Calculated properties

[HSE06 on r²SCAN+rVV10 geometries] layered hexagonal (held flat) AlN with Lu on 33.3% of the cation sites, clamped to the wurtzite phase's (0001) plane at -1% biaxial strain, one quasi-random Al32Lu16N48 cell (remark: not checked against measurements): valence band maximum relative to that of the wurtzite film, aligned at the anions = 1.19 eV, anion-aligned CBM shift from the wurtzite film = -0.49 eV
[rev-vdW-DF2] reaction Al(iPr-amd)(CH3)* → Al(CH3)* + iPr-amd* on Cu(111), iPr-amd: N,N'-diisopropylacetamidinate (remark: this method missed its lab check; the saddle has no imaginary mode on a rigid slab): forward activation barrier from the adsorbed reactant = 1.27 eV
[r²SCAN+rVV10] Rh(111) with 1.0×10¹⁴ cm⁻² Br adsorbed on the terrace, etch step *RhBr2 + *Br → RhBr3(g) (the Rh is an adatom, and takes Br from the terrace), surface area of 0.99 nm² per cell (remark: r2SCAN+rVV10's magnetism here may be an artefact): zero-point vibrational energy correction to the activation barrier = -0.01 eV
[r²SCAN ΔSCF on r²SCAN+rVV10 geometries] bare Co(0001), C atom (in C4H10Al; bonded to 2 H, C and Al; C-C 1.53 Å, C-Al 2.03 Å) of reacted AlEt3 (split into C4H10Al (on Co) and C2H5 (on Co)), coverage 1.19 per nm² (remark: its lab check passed, but had no case like this; other products may be lower): C 1s core-electron binding energy (CEBE) from EF on a scale anchored to one measured line = 283.23 eV